According to HSE06, interstitial O near the interface of non-crystalline Al2O3 on β-Ga2O3(-201) (layer: amorphous Al2O3, distance from interface 1: 3.1 Å, bonded atoms: 2 Al + 1 O (charge +2), 3 Al (charge -2)) (remark: one site in one model; a metastable level; its depth differs with its charge; this method missed its lab check; includes rebonding) has a vertical level above valence band of β-Ga2O3 (charge -1 to -2) of 4.94 eV, a Franck-Condon relaxation energy in charge state -2 after the vertical transition from -1 of 2.39 eV, a vertical level above valence band of β-Ga2O3 (charge -2 to -1) of 0.86 eV, a Franck-Condon relaxation energy in charge state -1 after the vertical transition from -2 of 1.70 eV and a ΔQ (-1/-2) of 17.3 amu^½ Å.